DFT results

According to r2SCAN ΔSCF on r2SCAN+rVV10 geometries, an S atom (in F2S, which has no bond to the surface; bonded to 2 F) of reacted SF4 (split into F2S (with no bond to the surface) and 2 × F (on Si)) on Si(100)-(2×1), with one Cl on each dimer atom (coverage 0.85 per nm²) (remark: not checked against measurements; other products may be lower; less sure, as electrons probably drifted into a level that the hole pulls down) has a ΔBE(S 2p3/2) vs. gas-phase SF4 (reference S bonded to 4 F) of -5.83 eV and a final-state term of ΔBE(S 2p3/2) vs. gas-phase SF4 (reference S bonded to 4 F) of -1.95 eV.
At the HSE06 ΔSCF on r2SCAN+rVV10 geometries level, an S atom (in C2H5S; bonded to C, and to 3 Y of the surface) of reacted EtSH (split into C2H5S (on Y) and H (on O)) on bare (111) surface of cubic bixbyite Y2O3 (adsorbate coverage of 0.52 per nm²) (remark: not checked against measurements; other products may be lower) shows a S 2p3/2 core-level shift (CLS) referenced to S bonded to H and C in gas-phase C2H5SH of -2.87 eV.
At the r2SCAN ΔSCF on r2SCAN+rVV10 geometries level, an S atom (in ClOS; bonded to O and Cl, and to O of the surface) of reacted SOCl2 (split into ClOS (on Hf and O) and Cl (on Hf)) on bare monoclinic HfO2(-111) (coverage 0.76 per nm²) (remark: not checked against measurements; other products may be lower; less sure, as electrons probably drifted into a level that the hole pulls down) shows a S 2p3/2 CLS (ref. S bonded to O and 2 Cl in SOCl2 gas) of -1.78 eV and a ΔEFS(S 2p3/2) relative to S bonded to O and 2 Cl in gaseous SOCl2 of -2.02 eV.
At the PBEsol ΔSCF on r2SCAN+rVV10 geometries level, an S atom (in C2H5S; bonded to C, and to C of the surface; accepting an H bond from O) of reacted EtSH (split into C3H8S (with CH3 from the slab, with no bond to the surface) and H (on O)) on (101) face of alpha-cristobalite (SiO2) bearing 4.9 OCH3 groups per square nanometer (adsorbate coverage of 0.61 per nm²) (remark: not checked against measurements; other products may be lower) shows a S 2p3/2 core-level shift (CLS) referenced to S bonded to H and C in gas-phase C2H5SH of -1.03 eV.